Formula	Symmetry	Case	Theory	Remark	Result
structurally amorphous Mo30Si45O25	-	formed by rapid cooling of the melt	DFT-PBEsol	its elements have begun to separate, so it may depend on the cell's size; a learned potential made the glass	min. O–O NN distance 2.33 angstrom; min. O-to-Mo NN distance 2.00 angstrom; min. O-to-Si NN distance 1.59 angstrom; min. Mo–Mo NN distance 2.41 angstrom; min. Mo-to-Si NN distance 2.34 angstrom; min. Si–Si NN distance 2.28 angstrom
Al3Zr	#139	O atoms randomly occupying interstitial sites, tetragonal D0_23, ratio of defects to lattice sites 5.8:100	DFT-PBEsol	-	smallest nearest-neighbour separation between oxygen atoms 2.57 angstrom; smallest separation between any oxygen atom and its nearest zirconium neighbour 2.14 angstrom; smallest separation between any oxygen atom and its nearest aluminum neighbour 1.79 angstrom; smallest nearest-neighbour separation between zirconium atoms 3.77 angstrom; smallest separation between any zirconium atom and its nearest aluminum neighbour 2.73 angstrom; smallest nearest-neighbour separation between aluminum atoms 2.62 angstrom
Cu	#225	O atoms randomly occupying interstitial sites, N_defects/N_sites = 2.9/100	DFT-PBEsol	-	smallest nearest-neighbour separation between oxygen atoms 2.56 angstrom; smallest separation between any oxygen atom and its nearest copper neighbour 1.85 angstrom; smallest nearest-neighbour separation between copper atoms 2.37 angstrom
Ta2N	P-3m1	randomly placed O atoms on N sites, 6.1 per 100 lattice sites, or 18% of the N sites	DFT-PBEsol	a cell changed shape, which a film might not allow	smallest nearest-neighbour separation between oxygen atoms 2.82 angstrom; smallest separation between any oxygen atom and its nearest nitrogen neighbour 2.83 angstrom; smallest separation between any oxygen atom and its nearest tantalum neighbour 2.19 angstrom; smallest nearest-neighbour separation between nitrogen atoms 2.88 angstrom; smallest separation between any nitrogen atom and its nearest tantalum neighbour 2.14 angstrom; smallest nearest-neighbour separation between tantalum atoms 2.74 angstrom